formula & space group & theory & computed band gap [eV] \\
\hline
BaZnCO$_{3}$F$_{2}$ & P6$_{3}$/m & HSE & 7.15 \\
MoLa$_{3}$N$_{5}$ & I4/mcm & HSE & 1.51 \\
aleksite (Bi$_{2}$PbTe$_{2}$S$_{2}$) & - & HSE & 0.82 \\
C$_{20}$H$_{32}$MnN$_{6}$O$_{12}$ & P-1 & r²SCAN+rVV10 & 1.76 \\
MgLiRbBr$_{4}$ & P2$_{1}$/m & r²SCAN+rVV10 & 4.55 \\
Pd3Pt2Cu3 & Immm & r²SCAN & 0.00 \\
InAg$_{2}$Ca$_{2}$ & C2/c & r²SCAN & 0.00 \\
BiSn$_{5}$La$_{8}$ & I-4 & r²SCAN & 0.00 \\
Ca2CuAu4Ga3 & P-4m2 & r²SCAN & 0.00 \\
Hg$_{2}$K$_{2}$Te$_{2}$Se & C2/m & HSE & 1.15 \\
ZrCu$_{2}$TeS$_{2}$ & C2/m & HSE & 0.67 \\
V$_{14}$Fe$_{5}$O$_{32}$ & P1 & r²SCAN+U & 0.00 \\
NbNa$_{3}$S$_{4}$ & Fdd2 & HSE & 3.19 \\
LaHTe & P-6m2 & HSE & 2.46 \\
Ir$_{2}$RhCo & I4/mmm & r²SCAN & 0.00 \\
Mg4NiO5 & C2/m & GW (G₀W₀@r²SCAN) & 5.76 \\